Simulation summary

Within r2SCAN, the As_N defect in UN2 (space group Fm-3m) (sublattice concentration 1/32) is found to have a substitution energy of 4.9 eV.